Simulation summary

1. the product complex of the gas-phase ligand exchange Ru(acac)3 + BH3 → RuH(acac)2 + BH2OC(CH3)(CHC(CH3)(O)), doublet; acac: acetylacetonate: ωB97X-D3(BJ) B-O bond distance (bond that forms during the reaction) 1.53 angstrom, B–O Mayer BO (bond made in the reaction) 1.57